Simulation summary

W2MnCoB2 (#31)
functional: r2SCAN meta-GGA
bulk modulus: 312 GPa

TlCu2SbSe4 (#152)
functional: r²SCAN+rVV10
bulk modulus: 41 GPa

K2TlZn6Sc3O12 (#12)
functional: r2SCAN meta-GGA
bulk modulus: 124 GPa

MgInSb (#129)
functional: r²SCAN+rVV10
bulk modulus: 35 GPa

Ag2Mg2CdTe4 (#164)
functional: r²SCAN+rVV10
bulk modulus: 55 GPa

Rb2CdGe (Cmcm)
functional: r2SCAN meta-GGA
bulk modulus: 15 GPa

potassium hexaboride (#221)
functional: r2SCAN meta-GGA
bulk modulus: 139 GPa

HfTi3Ir4GeSb3 (#215)
functional: r2SCAN meta-GGA
bulk modulus: 171 GPa

Zn2TiNbO6 (#148)
functional: r2SCAN meta-GGA
bulk modulus: 119 GPa

MgMnPd (#123)
functional: r2SCAN meta-GGA
bulk modulus: 79 GPa

Sc4SeS3 (Pm-3m)
functional: r2SCAN meta-GGA
bulk modulus: 101 GPa

CsDyCdSe3 (#63)
functional: r²SCAN+rVV10
bulk modulus: 28 GPa

V3WS6 (#182)
functional: r²SCAN+rVV10
bulk modulus: 89 GPa

PaGe (Fm-3m)
functional: DFT (PBEsol)
bulk modulus: 116 GPa

Ag2Au (#71)
functional: r2SCAN meta-GGA
bulk modulus: 119 GPa

Hf5Se8 (C2/m)
functional: r²SCAN+rVV10
bulk modulus: 70 GPa

Sc2Pt2GeTe (#122)
functional: r2SCAN meta-GGA
bulk modulus: 115 GPa

BaSbTe3 (P21/c)
functional: r2SCAN meta-GGA
bulk modulus: 21 GPa

Ta2ZnC (#194)
functional: DFT (PBEsol)
bulk modulus: 198 GPa

CaTa2N4 (C2/m)
functional: r2SCAN meta-GGA
bulk modulus: 162 GPa

Cu3Sc2AlO6 (#193)
functional: r²SCAN+U
bulk modulus: 158 GPa

BaPt2B2 (I4/mmm)
functional: DFT-LDA
bulk modulus: 113 GPa

Sc3Zr3TaN8 (#10)
functional: r2SCAN meta-GGA
bulk modulus: 214 GPa

Zr2NbCd3 (#123)
functional: r2SCAN meta-GGA
bulk modulus: 89 GPa

YScSi2O4N2 (#15)
functional: r2SCAN meta-GGA
bulk modulus: 163 GPa

cobalt(II) telluride (#194)
functional: r2SCAN meta-GGA
bulk modulus: 81 GPa

DyYbMg4Cd2 (#115)
functional: r2SCAN meta-GGA
bulk modulus: 47 GPa

LiAl2AsS2 (#119)
functional: r2SCAN meta-GGA
bulk modulus: 56 GPa

MgAl2HfN4 (#7)
functional: r2SCAN meta-GGA
bulk modulus: 171 GPa

Y2SbO4(AsO4) (P2/c)
functional: r2SCAN meta-GGA
bulk modulus: 151 GPa

ZnN2O2F4 (Pmmn)
functional: r²SCAN+rVV10
bulk modulus: 51 GPa

KCd4ScTe6 (P-3m1)
functional: r2SCAN meta-GGA
bulk modulus: 36 GPa